Simulation summary

Formula  System  Theory  Remark  Result
hexagonal La$_{2}$O$_{3}$  v$_\text{O}$-Al$_\text{La}$ pair, Q = -2, S = 1, O site, CN 4, avg. d(O–La) = 2.39 Å, ~C1  DD-PBE0 on HSE06 geometries  the ground state is unsure; probably depends on the cell's size  net spin on all the Al atoms 0.01 electrons; net spin on all the La atoms 1.14 electrons; net spin on all the O atoms 0.85 electrons
reaction RuCl* → Ru* + Cl* on Ru/Si-terminated CsCl-type RuSi(110) precovered with 14.4 Si per nm²  simulation cell of 0.97 nm² in the surface plane  harmonic transition-state theory on r²SCAN+rVV10//rev-vdW-DF2  the same calculation in rev-vdW-DF2 missed its lab check on clean surfaces' barriers; an adsorbed state may be short-lived; the surface itself rearranges  log10 of the forward rate constant in s⁻¹ (200 °C) 11.5; log10 of the forward rate constant in s⁻¹ (300 °C) 11.7; log10 of the forward rate constant in s⁻¹ (400 °C) 11.8